DFT results

DFT (r2SCAN) run on vacant O site with nitrogen introduced, located close to where amorphous Al2O3 meets the (001) face of bixbyite In2O3, 1.2 Å into the a-Al2O3 from interface 1 (remark: one site in one model; the same calculation in HSE06 missed its lab check) finished: transition level above valence band of bixbyite In2O3 (+3/+2) = 0.59 eV, transition level above valence band of bixbyite In2O3 (+2/0) = 1.17 eV